First-principles data

Formula; Space group; Case; Functional; Remark; Result
tetragonal intermetallic CoPd3Ni4(100) slab; #139; slab thickness = 7.4 Å; r2SCAN meta-GGA; -; work function Φ 4.81 eV
tetragonal Bi4Sr8OF2; #139; -; HSE06 hybrid DFT; -; "calculated largest energy gap near the Fermi level 1.468 eV; calculated energy separation between the highest filled and lowest empty states 1.468 eV"
rhombohedral Hf3NbMo2N6 (hafnium niobium molybdenum nitride); #146; hafnium-site zirconium (site 3 of 3), substitution level 1/12; HSE06 hybrid DFT; -; density of electronic states g(E) within roughly 0.4 eV on either side of the Fermi level 0.209 states/eV per atom
cubic intermetallic MgLaZnIn; #216; -; DFT (PBEsol); -; calculated energy separation between the highest filled and lowest empty states 0.000 eV
orthorhombic RbKPdBr4 (rubidium potassium palladium bromide); #47; -; RS-DDH; -; "calculated largest energy gap near the Fermi level 4.074 eV; calculated energy separation between the highest filled and lowest empty states 4.074 eV"
monoclinic ZrGe2Si3N8; #9; neutral interstitial germanium, 28-atom supercell, elemental reference states; PET-OMAD-S+D3(BJ) (machine-learned potential); -; formation energy E_f 2.39 eV
cooperite (PtS); -; platinum-site zirconium, substitution level 1/16; optB86b-vdW; doubtful: it includes the strain energy of another functional's geometry; ΔE_sub -1.29 eV
tetragonal Al3Ga3N4P2; #115; phosphorus-site selenium, substitution level 1/8; BLYP+D3(BJ); -; calculated energy separation between the highest filled and lowest empty states 0.000 eV
monoclinic CoPd3Si4 (cobalt palladium silicide); #6; silicon-site bismuth (site 4 of 4), substitution level 1/16; r2SCAN meta-GGA; -; "unit cell dimension a 5.543 Å; lattice parameter b 3.419 Å; c 6.068 Å; average nearest-neighbor distance at the 8-coordinate dopant site 2.707 Å; per-atom volume change ΔV/V_0 3.446 %"
cubic intermetallic SrYPb6; #225; neutral strontium on the yttrium site, 32-atom supercell; HLE17; -; density of electronic states g(E) within roughly 0.4 eV on either side of the Fermi level 0.469 states/eV per atom
rhombohedral PtBi2Se (platinum bismuth selenide); #166; (11-20) facet, slab thickness = 7.9 Å; HISS; -; work function Φ 4.44 eV
trigonal intermetallic PdNiCuIn2; #156; -; r²SCAN+rVV10; -; heat of formation -0.17 eV atom⁻¹
LaAu2In2; I4/mmm; (100) surface, 6.5 Å film; SOGGA; -; density of electronic states g(E) within roughly 0.2 eV on either side of the Fermi level 0.673 states/eV per atom
trigonal intermetallic Ti2NbAl3; #164; -; DFT-LDA; -; density of electronic states g(E) within roughly 0.2 eV on either side of the Fermi level 0.663 states/eV per atom
hexagonal intermetallic RuNi2Cu; #187; neutral ruthenium on the copper site, 36-atom supercell; DFT (PBEsol); doubtful; net μ_spin per cell 2.086 Bohr magnetons
triclinic Cs2GeSe4; #2; neutral selenium on the germanium site, 28-atom supercell, elemental reference states; HSE06 hybrid DFT; doubtful: it includes the strain energy of another functional's geometry; formation energy E_f 2.34 eV